We ran rev-vdW-DF2//r²SCAN+rVV10 on the reaction [C8H17S]* + MoO2Cl2 → Cl* + [C8H17S]MoO2Cl at a full inhibitor layer of 1-octanethiol (bound by OctSH → C8H17S* + ½ H2; 5.6 per nm²) on bare TiN(100) surface (simulation cell cross-section 1.78 nm²) (remark: not checked against measurements) and found that its reaction energy from the separated reactants to the separated products is 1.55 eV.